Computed values

rev-vdW-DF2 run on the reaction Ru(EtCp)(dmpd)* + O* → Ru(EtCp)* + CH3C(CH2)CHC(CH3)CH2O* on Ru(0001), dmpd: 2,4-dimethylpentadienyl (remark: this method missed its lab check; an adsorbed state has a lower form, perhaps behind a barrier; the path may rise further; a lower path, on which other bonds change too, may exist; only an estimate, as no saddle converged) finished: E_a relative to separately adsorbed reactants = 1.29 eV
rev-vdW-DF2 run on the reaction MoO2Cl2* + Al* → MoO2Cl* + AlCl* on Mo(321) (remark: this method missed its lab check; the barrier may be too low, as DFT didn't follow the whole path) finished: E_a relative to separately adsorbed reactants = 0.64 eV